Calculated properties

When the reaction O-Fe(C5H5)* + N2H4 → O-Fe(NHNH2)* + CpH (co-reactant's ligand exchange; following O-H* + FeCp2 → O-Fe(C5H5)* + CpH; the grafted Fe is bonded to one O and one OH of the surface) on α-cristobalite SiO2(101) with 4.9 single silanols per nm² (1.63 nm² cell) is calculated with transition-state theory on r²SCAN+rVV10 (remark: this method missed its lab check on barriers; a lower path may exist; the products lie above the transition state), the log₁₀ of the rate of crossing the barrier from the gas, per free site, in s⁻¹, at p = 1 Torr and T = 200 °C is -2.2, the log₁₀ of the rate of crossing the barrier from the gas, per free site, in s⁻¹, at p = 1 Torr and T = 300 °C is -1.7, the log₁₀ of the rate of crossing the barrier from the gas, per free site, in s⁻¹, at p = 1 Torr and T = 400 °C is -1.3, the log10[k(100 °C)/s⁻¹], starting from the adsorbed state is -5.0, the log10[k(200 °C)/s⁻¹], starting from the adsorbed state is -1.3 and the log10[k(300 °C)/s⁻¹], starting from the adsorbed state is 1.1.

We ran transition-state theory on HSE06-D3(BJ)//r²SCAN+rVV10 with a ωB97M-V cluster correction on the etch step (*Ge)(*GeH)2GeH + NH3(g) → (*GeH)2GeH(NH2) + *GeH (NH3 breaking the Ge-Ge back bond) on Ge(110) with a single hydrogen atom chemisorbed on each first-layer germanium atom (lateral cell size: 1.36 nm²) (remark: r2SCAN+rVV10 missed its lab check on barriers) and found that its base-10 logarithm of the reaction rate in s⁻¹ per unoccupied site, starting from the gaseous reactant at 1 Torr and 25 °C is -20.0, its base-10 logarithm of the reaction rate in s⁻¹ per unoccupied site, starting from the gaseous reactant at 1 Torr and 250 °C is -10.4, its base-10 logarithm of the reaction rate in s⁻¹ per unoccupied site, starting from the gaseous reactant at 1 Torr and 600 °C is -5.1 and its log base 10 of the per-second reaction rate constant of the adsorbed species at 25 °C is -13.5.

We ran transition-state theory on HSE06-D3(BJ)//r²SCAN+rVV10 on the etch step F2(g) → F (on the site's neighbour Si) + F (on the site's own Si), with the surface's Si-Si parted (the first reaction of F2 near the Si-Si back bond of (*Si)(*SiH)SiF2; once the site has reacted with 1 HF) on Si(110), with one H on each top Si atom (1.25 nm² cell) (remark: r2SCAN+rVV10 missed its lab check on barriers; another bond may react more easily; its electronic state is in doubt; the saddle may be that of another motion) and found that its base-10 logarithm of the reaction rate in s⁻¹ per unoccupied site, starting from the gaseous reactant at 1 Torr and 25 °C is 3.8, its base-10 logarithm of the reaction rate in s⁻¹ per unoccupied site, starting from the gaseous reactant at 1 Torr and 250 °C is 3.9 and its base-10 logarithm of the reaction rate in s⁻¹ per unoccupied site, starting from the gaseous reactant at 1 Torr and 600 °C is 4.1.